A substitutional platinum impurity at the zirconium site in baddeleyite (ZrO₂) (spin magnetic moments of 1 and 0 μB in charge states -3 and -4, respectively, metastable in charge state -4) was studied in HSE (remark: one charge is never the lowest (negative U); it has rearranged away from the named sites; such energies were too low in their lab check), where its vertical photoionization energy (electron release from charge -4) equals 2.20 eV.
The hydrogen–silicon complex (Hᵢ–Si_Al) in α-Al₂O₃ in R3̄c, #167 (net spin moment: 0 μB for charge +2, 1 μB for charge +1) was studied in DD-r2SCAN (remark: it has rearranged away from the named sites; one charge is never the lowest (negative U); the pair isn't bound at some charges; such values missed their lab check), where its vertical photoionization energy (electron release from charge +1) equals 7.98 eV and its vertical emission energy if radiative (hole capture at charge +1) equals 2.17 eV.
The hydrogen–indium complex (Hᵢ–In_Hf) in monoclinic HfO₂ in P2₁/c, #14 (spin magnetic moments of 1 and 0 μB in charge states -1 and -2, respectively, metastable in charge state -2) was studied in HISS (remark: one charge is never the lowest (negative U); a lower electronic state was found; the pair isn't bound at some charges; such values missed their lab check), where its vertical photoionization energy (electron release from charge -2) equals 0.93 eV.